{"compound": "monoclinic In₆Se₅S", "space_group": "No. 8", "method": "PBE+D3(BJ)", "mean interlayer distance [Å]": 8.244}
{"compound": "rhombohedral PdNi", "space_group": "No. 166", "method": "DFT-LDA", "volume per atom [Å^3/atom]": 12.3}
{"compound": "trigonal GeBi₃SbTe₇", "space_group": "No. 156", "system": "neutral tellurium vacancy (site 3 of 7), 36-atom host supercell, chemical potentials taken from the elemental phases", "method": "GGA-PBEsol", "remark": "doubtful: it includes the strain energy of another functional's geometry", "formation energy [eV]": 1.63}
{"compound": "rhombohedral ZrNCl", "space_group": "No. 166", "system": "2D sheet, number of layers: 1", "method": "rev-vdW-DF2", "hole effective mass mh* harmonically averaged over directions [m_0]": 2.992}
{"compound": "cubic SrTiO₃", "space_group": "No. 221", "system": "neutral strontium on the titanium site, 35-site supercell", "method": "DFT-LDA", "remark": "doubtful: the moment doesn't fit the electron count, so bands are partly filled on this k-mesh", "total magnetization of the cell [μB]": 1.859, "highest spin magnetic moment among all atomic sites [μB]": 0.101}
{"compound": "orthorhombic Nb₂W₄Mo", "space_group": "No. 42", "method": "WC", "DOS near EF (about ±0.4 eV) [states/eV per atom]": 0.484}
{"compound": "rhombohedral SbBr₃", "space_group": "No. 148", "method": "HSE06@PBE", "calculated largest Eg near the Fermi energy [eV]": 3.483, "calculated highest occupied to lowest unoccupied eigenvalue gap [eV]": 3.483}
{"compound": "tetragonal SnPbSe₂", "space_group": "No. 123", "system": "neutral selenium on the lead site, 32-site supercell", "method": "GGA-PBEsol", "mean outward relaxation of the nearest neighbours around the defect [Å]": -0.073, "largest host-atom relaxation distance [Å]": 0.074}